Fe5Li3Na2O10 [Pna2_1] | r²SCAN+U+rVV10 | net spin moment: 0.00 Bohr magnetons per atom
Fe3Ga2 [R-3m] | r²SCAN | net spin moment: 1.31 Bohr magnetons per atom
Nb9O25P [C2] | r²SCAN | net spin moment: 0.00 Bohr magnetons per atom
Cs3S3Ti [P-1] | r²SCAN | net spin moment: 0.00 Bohr magnetons per atom